- hexagonal CuNi [P6̄m2, no. 187]: SevenNet-l3i5 (machine-learned potential) formation energy 0.02 eV per atom
- monoclinic V₂CoNaO₆ [C2/m, no. 12]: PBE+U lattice constant a 4.939 Å, lattice constant b 8.920 Å, lattice constant c 6.061 Å, β of the conventional cell 108.0 °
- AuIn [Cm]: PBE+D3(BJ) density of states within about 0.2 eV of the Fermi level 0.366 states/eV per atom
- zinc-blende SiGe [F-43m]: PBE0 computed smallest direct gap 3.268 eV